[r2SCAN+rVV10] F-43m InAs(110) on F-43m InP(110): separation work = 1.54 J m-2, shortest interatomic distance across the interface = 2.54 Å, potential step due to the interface dipole = -0.12 eV
[r2SCAN+rVV10 with HSE06 band edges] rhombohedral LiCoO₂(101̄4)/cubic ZnS(110): VBM of LiCoO₂ relative to ZnS = -0.19 eV, CBM of LiCoO₂ relative to ZnS = 0.66 eV
[r2SCAN+rVV10] cubic CdTe(110)/cubic GaAs(110): separation work = 0.40 J m-2, shortest interatomic distance across the interface = 2.54 Å, potential step due to the interface dipole = -0.17 eV
[r2SCAN+rVV10] hexagonal BeO(101̄0)/orthorhombic AlInN₂(110) [wurtzite (10-10)]: separation work = 1.01 J m-2, shortest interatomic distance across the interface = 1.74 Å, interfacial dipole shift = -0.32 eV
[r2SCAN+rVV10 with HSE06 band edges] Fm-3m Pt(100) on C2221 BaNb2O6(021) (remark: this method failed a lab check: a barrier's change between two metals on one substrate): Schottky barrier Φn = 0.86 eV, Schottky barrier Φp = 3.48 eV
[r2SCAN with HSE06 band edges] RhSn2 on Si(001) (remark: this method failed its lab check): Schottky barrier Φn = 0.65 eV, Schottky barrier Φp = 0.47 eV
[DFT-HSE06] S in place of Ge or Si at the interface of NiSi0.5Ge0.5(010) on Si0.5Ge0.5(001), 1.62×10¹⁴ per cm² (remark: a lone dopant may differ; an idealized interface; the same calculation in r2SCAN failed its lab check): Schottky barrier height for electrons = 0.72 eV, SBH for holes = 0.20 eV
[HSE06 with r2SCAN's spin-orbit shift] WSeS/SnS van der Waals heterostructure: calculated band gap of SnS = 2.126 eV, calculated band gap of WSeS = 1.904 eV